- SrSnTe₂ in R3̄m: PBEsol on HSE06 bands + SOC direction-averaged μe at room temperature 129.7 cm²/(V s), electron mobility perpendicular to the c axis at room temperature 166.5 cm²/(V s), electron mobility (∥ c, 300 K) 56.03 cm²/(V s), p-type carrier mobility at room temperature (orientational average) 81.01 cm²/(V s), μh,ab (300 K) 86.45 cm²/(V s), 300 K hole mobility along the crystallographic c axis 70.13 cm²/(V s)